Simulation summary

Q: What does PBE give for Zn₃Ge₃P₄F₄ in Imm2 (at 1.5 GPa)?
A: The change in volume is -4.870 %.